DFT results

DFT-r2SCAN gives CaBe8N6 (C2/m) a theoretical band gap of 3.06 eV.
DFT-HSE06 gives CuV2O6 (Pbcn) a theoretical band gap of 3.68 eV.
DFT-HSE06 gives EuTcO<sub>3</sub> (No. 62) a theoretical band gap of 1.21 eV.
r2SCANh predicts that Ca<sub>2</sub>Be<sub>13</sub>N<sub>10</sub> (No. 5) has a theoretical band gap of 3.53 eV.
DFT-HSE06 gives NiAl<sub>2</sub>S<sub>3</sub> (No. 36) a theoretical band gap of 1.37 eV.
DFT-r2SCAN predicts that LaO(NO<sub>3</sub>) (No. 54) has a theoretical band gap of 3.46 eV.
DFT-r2SCAN gives Ta<sub>5</sub>B<sub>2</sub>C<sub>4</sub> (No. 194) a theoretical band gap of 0.00 eV.
DFT-HSE06 predicts that W<sub>3</sub>Mo<sub>2</sub>O<sub>15</sub> (No. 11) has a theoretical band gap of 2.61 eV.
r2SCAN+rVV10 gives Sn2AsTe (P2/m) a theoretical band gap of 0.00 eV.
DFT-HSE06 predicts that La<sub>2</sub>BiInO<sub>7</sub> (No. 74) has a theoretical band gap of 2.15 eV.
DFT-HSE06 gives BaNb<sub>2</sub>O<sub>4</sub> (No. 35) a theoretical band gap of 1.34 eV.
DD-RSH-CAM with spin-orbit coupling gives LiPtRhO<sub>4</sub> (No. 91) a theoretical band gap of 4.15 eV.